Computed values

δ-WC was studied in RPBE, where its formation energy equals -0.10 eV per atom. Measurements on it find a formation enthalpy of -38 kJ/mol (298 K).

Cs2 Hg3 S4 (Ibam, #72) was studied in SCAN, where its formation energy equals -0.72 eV per atom.

Cl3 Ta1 (C2/m, #12) was studied in LAK, where its formation energy equals -1.53 eV per atom. When Cl3 Ta1 (phase not stated) is measured, the formation enthalpy is -553.5 kJ/mol (298 K).

rhombohedral Bi2Te3 (R-3m, #166) (r2SCAN+rVV10 optimized structure) was studied in DD-RSH-CAM, where its computed smallest valence-to-conduction band separation at the same k-point equals 0.71 eV. As measured, it has a smallest direct gap of 0.18 eV.